Calculated properties

When Br6 K2 Ta1 [Fm-3m, cubic] is calculated with MACE-MPA-0 (machine-learned potential), the longitudinal sound velocity vl (polycrystalline) is 1.903 km s⁻¹, the vt (polycrystal) is 0.972 km s⁻¹ and the ΘD (elastic) is 99.72 K.

We ran HSE on Al1 Cd7 [Fm-3m, cubic] and found that its longitudinal sound velocity vl (polycrystalline) is 3.214 km s⁻¹, its vt (polycrystal) is 1.649 km s⁻¹ and its ΘD (elastic) is 197.1 K.

When Co2 Pd1 Pt1 [P4/nmm, tetragonal] is calculated with GGA-PBEsol, the longitudinal sound velocity vl (polycrystalline) is 5.314 km s⁻¹, the vt (polycrystal) is 2.872 km s⁻¹ and the ΘD (elastic) is 408.1 K.

We ran GGA-PBEsol on As2 Hf1 Ti2 Zr1 [Cmmm, orthorhombic] and found that its longitudinal sound velocity vl (polycrystalline) is 5.502 km s⁻¹, its vt (polycrystal) is 3.023 km s⁻¹ and its ΘD (elastic) is 390.0 K.